amorphous phase of In-Ga-Zn-O with 2:1:2 cation stoichiometry, O atom (bonded to 2 In and 2 Zn; 3.79 Å from the defect) at interstitial H (charge +1; as a hydroxyl; nearest metals Ga at 2.3 Å, Zn at 2.4 Å, Ga at 2.5 Å, Ga at 2.9 Å and In at 3.3 Å) by HSE06 on r2SCAN geometries (remark: such values missed their lab check; a learned potential made the glass; includes a lasting rearrangement of the glass) -> C_Q(¹⁷O) -2.56 MHz
D022 Al3Nb(112) / 7 atomic planes of Ta-terminated rock-salt TaN(111) / D022 Al3Nb(112) junction, written from the bottom layer up, lattice-matched with 3:10:3 surface cells, strains up to 1.4%, close-packed rows misoriented by 28° at the lower interface and 28° at the upper, upper lead in the same crystal orientation as the lower by r²SCAN (remark: an idealized interface; a lower structure may exist) -> vertical distance between the facing atomic planes of TaN and the Al<sub>3</sub>Nb above it 2.44 Å, shortest N-Al contact at the top Al<sub>3</sub>Nb-on-TaN interface 3.52 Å, shortest Ta-Al contact at the top Al<sub>3</sub>Nb-on-TaN interface 2.62 Å, shortest Ta-Nb contact at the top Al<sub>3</sub>Nb-on-TaN interface 2.78 Å
Ru(0001) (bare) versus SiOCH, represented by methylated amorphous SiO<sub>2</sub> with 2.8 Si–CH<sub>3</sub> and 1.4 OH per nm², initial uptake of (1-ethyl-1,4-cyclohexadiene)(ethylbenzene)ruthenium after the inhibitor bis(dimethylamino)dimethylsilane (100 Pa; a full layer wherever it stays), precursor gas at 10 Pa by transition-state theory on r2SCAN+rVV10 (no better than guessing on published processes) (remark: this method missed its lab check on sticking probabilities; first steps on ideal surfaces, not a film's selectivity; one patch of a glass that a learned potential made; the slab may have a lower form; this approach missed its lab check on selectivity; uptake on Ru(0001) is rough; uptake on SiOCH may be too low) -> log10(R_Ru(0001)/R_SiOCH) for uptake at 150 °C -8.2
three-coordinated Si defect (2 × Si, 1 × O neighbors) near the interface of Si(001) with SiO<sub>2</sub>, 1.2 Å into the Si from interface 1, total charge 0, reaction: Si• + HCl → Si-Cl + H by HISS (remark: one path at one site in one model; the released atom ends up bonded, not free; an end point may not be fully relaxed; the path dips below its start; not checked against measurements) -> initial-state energy relative to the isolated neutral dangling bond and gas-phase HCl 0.43 eV
adsorbed Mo(HCl)(NH)Cl<sub>4</sub> on β-phase Mo<sub>2</sub>N(001) with a mixed Mo–N termination by RPBE//rev-vdW-DF2 (remark: the same calculation in rev-vdW-DF2 missed its lab check) -> reaction energy to form it from solid molybdenum and gaseous HCl, NH<sub>3</sub> and H<sub>2</sub> -3.05 eV
aqueous [Al(C2H4NO2)2(H2O)2]⁺, octahedral, singlet, ligand bound by 2 amine N and 2 carboxyl O; ligand, in any protonation state: glycinate by ωB97M-V/SMD//B3LYP-D4 with no outer waters -> IAO partial charge of Al 1.46 e, mean intrinsic atomic orbital charge per glycinate ligand -0.45 e, average IAO charge per water ligand 0.22 e, maximum hydrogen IAO charge 0.451 e
gaseous EtNH2, name: ethylamine by ωB97M-V//ωB97X-D3(BJ) -> cation relaxation energy (E<sub>relaxed</sub> − E<sub>neutral</sub> geometry) -0.69 eV
Nb (Im-3m), Ga on Nb's site next to a vacancy of Nb, in the lowest form on its migration path by RPBE (remark: the same calculation in PBEsol missed its lab check) -> trace of the relaxation volume tensor -11.0 Å^3
InGaZnO<sub>4</sub> (amorphous, 6.9 surface OH per nm²), Si atom (in Cl5Si2; bonded to 2 Cl and Si, and to O of the surface) of reacted Si2Cl6 (split into Cl5Si2 (on O) and Cl (on Ga)), adsorbed at an areal density of 0.86/nm² by PBEsol ΔSCF on r2SCAN+rVV10 geometries (remark: its lab check passed, but had no case like this; one small patch, and a learned potential made the glass; the surface is metastable, as it has a lower form; other products may be lower) -> E<sub>B</sub>(Si 2p3/2) (adsorbate-free surface E<sub>vac</sub> = 0, calibrated to one experimental line) 107.25 eV
cleavage of hydrogen from surface-bound CH<sub>3</sub>NH, with CH<sub>2</sub>NH and H both staying adsorbed, on Mo<sub>5</sub>Si<sub>3</sub>(110) terminated by silicon by harmonic transition-state theory on optB88-vdW//rev-vdW-DF2 (remark: the same calculation in rev-vdW-DF2 missed its lab check on barriers) -> lg(k<sub>fwd</sub>/s⁻¹) at 200 °C -4.6, lg(k<sub>fwd</sub>/s⁻¹) at 300 °C -1.5, lg(k<sub>fwd</sub>/s⁻¹) at 400 °C 0.7, log10(k<sub>rev</sub>/s⁻¹) at 300 °C, per site at unit coverages -1.2
dried a-SiO<sub>2</sub> with strained, exposed Si atoms and 1.4 free OH groups per nm², surface Si atom (bonded to 4 O, and to O of the adsorbate; 1.4 Å below the adsorbate-free surface's top heavy atom) beside intact adsorbed RuO4, adsorbed at an areal density of 0.69/nm² by r2SCAN ΔSCF on r2SCAN+rVV10 geometries (remark: its lab check passed, but had no case like this; one small patch, and a learned potential made the glass; the surface is metastable, as it has a lower form) -> E<sub>B</sub>(Si 2p3/2) (adsorbate-free surface E<sub>vac</sub> = 0, calibrated to one experimental line) 109.41 eV, ΔBE(Si 2p3/2) vs. the substrate peak 0.60 eV, initial-state part of BE(Si 2p3/2) − BE(substrate Si 2p3/2) 0.92 eV, final-state contribution to the Si 2p3/2 core-level shift relative to the substrate peak -0.32 eV
a-InGaO (In:Ga = 1:1), O atom (neighbours In at 2.04 Å (which has 6 O), In at 2.14 Å (5 O), In at 2.15 Å (7 O); 3.4 Å from the defect) at an O vacancy (charge 0; the missing O was bonded to 1 In and 2 Ga; nearest metals Ga at 1.4 Å, Ga at 1.6 Å, In at 2.6 Å, In at 3.8 Å and In at 3.9 Å) by HSE06 ΔSCF on r2SCAN geometries (remark: not checked against measurements; a learned potential made the glass) -> O 1s binding energy relative to the average for oxygen in the defect-free film -0.64 eV
loss of one H atom from adsorbed HN(CH<sub>3</sub>)<sub>2</sub> to the W(110) surface, leaving N(CH<sub>3</sub>)<sub>2</sub>* and H* by rev-vdW-DF2 (remark: not checked against measurements) -> reaction energy with each species adsorbed separately -0.73 eV
Σ3 ATGB with boundary planes (11-1) and (-1-15) and tilt axis [1-10] in cubic rock-salt TiN by GGA-PBEsol (remark: not checked against measurements; a lower structure may exist) -> work of separation (W<sub>sep</sub>) 2.72 J/m^2
Ga–N bond cleavage in GaCl<sub>2</sub>(H<sub>2</sub>O)-NH<sub>2</sub> (a cluster model of GaN) by OH⁻ in aqueous solution, explicit solvation by 3 extra waters, 1 molar etchant, hydrolytic mechanism by PBE0-D3(BJ)/SMD//B3LYP-D4 (remark: this method missed its lab check; the metal has fewer neighbors than in many solids, so may react far more easily than its film; the metal may hold too few waters; ωB97M-V's barriers on metals are below measured ones) -> effective activation Gibbs energy at 25 °C (maximum rise above the lowest preceding minimum, reactants included) 25.3 kJ mol⁻¹, common logarithm of the transition-state theory (TST) rate per bond per second in 1 molar etchant at 25 °C 8.4
titanium carbide (TiC) (Fm-3m), platinum diffusing interstitially by RPBE on r2SCAN geometries (remark: not checked against measurements) -> E<sub>m</sub> (3D) 2.90 eV, transition-state solution energy of Pt, highest saddle, vs. elemental bulk Pt 9.41 eV, E<sub>int</sub> − E<sub>min</sub>, with E<sub>int</sub> for the true interstitial and E<sub>min</sub> for the lowest-energy form, on a host site 2.76 eV, migration barrier for purely interstitial diffusion, without occupying a host lattice site 0.57 eV
substitutional N at the O site in a-InGaZnO with In:Ga:Zn = 1:3:2, site: O, original bonds: O–Ga 1.87 Å, O–Ga 1.87 Å, O–Ga 1.88 Å by HISS (remark: a learned potential made the glass; not checked against measurements, and a related check on crystals missed; one site in one model) -> reaction energy for filling the oxygen vacancy with ½N<sub>2</sub> (charge state 0 → -1, Fermi level at the CBM, negative if favorable) -1.75 eV, reaction energy for filling the oxygen vacancy with ½N<sub>2</sub> (charge state +2 → -1, Fermi level at the CBM, negative if favorable) -3.50 eV
monoclinic ZrO<sub>2</sub> (P21/c) with 6.25% of its metal sites occupied by Si and 1.56% of its O sites empty, the vacancies being uncompensated, relaxed lattice parameters and positions (zero stress), one Zr<sub>30</sub>Si<sub>2</sub>O<sub>63</sub> SQS, no configurational averaging by r2SCAN+rVV10 -> β 100.1 deg, cell volume normalised by the number of cation sites 34.99 Å^3
wurtzite Ga0.75Sc0.25N with Gd on 16.7% of the cation sites, stress-free, one quasi-random Ga28Sc12Gd8N48 cell by r2SCAN+rVV10 -> effective coordination number of Ga 3.9, average bond distance of Ga to its bonded neighbors 1.970 Å, effective coordination number of Gd 4.1, average bond distance of Gd to its bonded neighbors 2.253 Å, effective coordination number of Sc 4.0, average bond distance of Sc to its bonded neighbors 2.097 Å
an O vacancy with added 2 F near the interface of amorphous SiO2 on amorphous InGaZnO4, 5.6 Å into the amorphous SiO2 from interface 1 by r²SCAN (remark: one site in one model; includes a wider rearrangement of the stack; not checked against measurements) -> F binding energy, positive when bound, referenced to 2 separate F_i 3.8 Å into a-SiO<sub>2</sub>, E<sub>F</sub> at the VBM of a-InGaZnO<sub>4</sub> 2.94 eV
rutile SnO2 (P42/mnm), Cd on Sn's site by r2SCAN with HSE06 band edges (remark: such peaks were too low in GaN) -> emission maximum assuming radiative electron capture by a center of charge 0 1.01 eV
bixbyite scandium oxide, chlorine incorporated on the oxygen sublattice (Cl<sub>O</sub>), dopant-favourable growth limit, (Δμ_Cl, Δμ_O) = (-3.39, -6.43) eV with respect to the elements by r2SCAN with HSE06 band edges (remark: not converged with the cell's size; not checked against measurements) -> energy of formation for net charge +1 with the electron chemical potential at the VBM -2.56 eV, energy of formation for net charge 0 with the electron chemical potential at the VBM 2.33 eV, energy of formation for net charge -1 with the electron chemical potential at the VBM 7.51 eV, formation energy ΔE<sub>f</sub> with the Fermi level at the center of the bandgap 0.29 eV
the reaction Ru(C6H6)(chd)* → Ru(cyclo[CCHCHCHCHCH])(chd)* + H* on Ru(0001) precovered with 5.0 O per nm², 1.59 nm² cell, chd: 1,3-cyclohexadiene by r2SCAN+rVV10//rev-vdW-DF2 (remark: the same calculation in rev-vdW-DF2 missed its lab check on clean surfaces' barriers) -> E<sub>a</sub> from the adsorbed reactant 0.63 eV, transition-state energy relative to that on the clean surface, both referenced to the gas phase 0.04 eV
α-Al2O3 (R-3c), F on O's site next to a vacancy of O, charge +1, atom: F with 4 Al at 1.92 to 2.17 Å, part of the defect by HSE06 ΔSCF on r2SCAN geometries (remark: such values missed their lab check, which had only other elements) -> F 1s core-level binding energy shift relative to substitutional F on the O site in charge state +1 -0.25 eV